GGA-PBEsol run on α-cristobalite SiO2(101) with 4.9 NH2 per nm², band of the N-H stretch of weakly hydrogen-bonded NH2 bonded to Hf and Si (one mode per cell) at the reacting site after the step N-H* + HfCl4 → N-HfCl3* + HCl, 1.6 nm² cell (remark: such values missed their lab check in r2SCAN+rVV10; one of several forms of this termination; the product may have lower forms) finished: harmonic vibrational frequency = 3263 1/cm
rev-vdW-DF2 run on bare Ru(0001) surface, band of the symmetric C-H stretch of CH3 bonded to three Ru (one mode per cell) at the reacting site after the step NMe2* → NMe* + CH3* (earlier: NMe2 is adsorbed alone), 1.0 nm² cell (remark: such values missed their lab check in r2SCAN+rVV10; the product may have lower forms) finished: harmonic vibrational frequency = 2696 1/cm
GGA-PBEsol run on InGaZnO4 (amorphous, surface OH: 6.9 nm⁻²), band of the O-H stretch of hydrogen-bonded OH bonded to Ga and In (the lower in wavenumber of 2 such; one mode per cell) at the reacting site after the step O-H* + WF6 → O-WF5* + HF, 1.2 nm² cell (remark: such values missed their lab check in r2SCAN+rVV10; one small patch, and a learned potential made the glass; the product may have lower forms) finished: harmonic vibrational frequency = 2998 1/cm
r²SCAN run on cuprous oxide (Cu2O) [Pn-3m, No. 224], complex of an oxygen vacancy and nitrogen substituting for oxygen (VO–NO), charge 0, Cs but nearly C2v symmetry, local vibrational mode: the highest of 3 (remark: its lab check passed, but had no case like this; a nearby empty level may soften the modes too much) finished: harmonic frequency = 712 1/cm, harmonic vibrational frequency with the defect's ¹⁴N replaced by ¹⁵N = 693 1/cm
GGA-PBEsol run on bare Si(001)-2×1, band of the bend of H bonded to Si and Sn (the lower in wavenumber of 2 such; one mode per cell) at the reacting site after the step SnH4(g) → SnH3* + H* (at neighbouring atoms of two dimers in one row (bare Si and bare Ge)), 2.4 nm² cell (remark: the product may have lower forms; less sure, as it couples to atoms that were held) finished: harmonic vibrational frequency = 532 1/cm
r²SCAN+rVV10 run on (0001) face of beta-Si3N4 carrying 6.0 NH2 sites and 6.0 NH sites per nm², band of the wag of NH2 bonded to Si (mixed with the bend of NH bonded to two Si; one mode per cell) at the reacting site after the step Ru(chd)(CO)3 → Ru(chd)(CO)2* + CO (chd = 1,3-cyclohexadiene), 1.5 nm² cell (remark: such values missed their lab check in r2SCAN+rVV10; the product may have lower forms; less sure, as it couples to atoms that were held) finished: harmonic vibrational frequency = 710 1/cm
r²SCAN+rVV10 run on bare (-111) surface of monoclinic HfO2, band of the antisymmetric Hf-O stretch of O bonded to three Hf (mixed with the skeletal bend at Hf bonded to seven O; one mode per cell) at the reacting site before the step HfCl3* → HfCl2* + Cl* (earlier: HfCl4 dissociates at its bond to Cl), 1.3 nm² cell (remark: such values missed their lab check in r2SCAN+rVV10) finished: harmonic vibrational frequency = 704 1/cm
HSE06 at r²SCAN's lattice run on hexagonal gallium nitride, complex of beryllium at an interstitial site and iron substituting for gallium (Be_i–Fe_Ga), charge +2, Cs symmetry, local vibrational mode: the 3rd highest of 5, in a phonon gap (remark: its lab check passed, but had no case like this) finished: harmonic frequency = 482 1/cm